Simulation summary

According to r2SCAN, ZnCu2O4 (space group I4_1/a, #88) has a mean atomic volume of 9.7 A^3/atom. According to r2SCAN+U, CoCu6F12 (space group P-1, #2) has a mean atomic volume of 11.6 A^3/atom. At the r2SCAN level, PaCuS3 (space group Cmcm, #63) shows a mean atomic volume of 20.1 A^3/atom. According to r2SCAN, RuMn4V5 (space group P4/mmm, #123) has a mean atomic volume of 13.3 A^3/atom. According to r2SCAN, Ga2MgBa3 (space group P2_1/c, #14) has a mean atomic volume of 36.7 A^3/atom. According to r2SCAN, Ba2Ta2O7 (space group Imma) has a mean atomic volume of 14.8 A^3/atom. At the r2SCAN level, ZnPdRhSr2 (space group Imm2, #44) shows a mean atomic volume of 23.2 A^3/atom. At the r2SCAN+rVV10 level, C19H14F3OP (space group P-1) shows a mean atomic volume of 9.9 A^3/atom. At the r2SCAN level, AgMg2Sc2 (space group I4/mmm, #139) shows a mean atomic volume of 22.0 A^3/atom. At the r2SCAN level, Mg4YLa5 (space group P4/mmm, #123) shows a mean atomic volume of 32.5 A^3/atom. At the r2SCAN+rVV10 level, TlCuSnCl6 (space group P-31c) shows a mean atomic volume of 27.8 A^3/atom. At the r2SCAN+rVV10 level, TaCo2Te3 (space group P2_1/m, #11) shows a mean atomic volume of 22.9 A^3/atom. At the r2SCAN level, AuCo2Y6 (space group Immm, #71) shows a mean atomic volume of 24.7 A^3/atom. According to r2SCAN, BaZrV2O8 (space group C2/m) has a mean atomic volume of 16.5 A^3/atom. At the r2SCAN level, Li3US4 (space group P2/c) shows a mean atomic volume of 19.1 A^3/atom. At the r2SCAN level, RuFe2Ta (space group P4mm, #99) shows a mean atomic volume of 13.8 A^3/atom.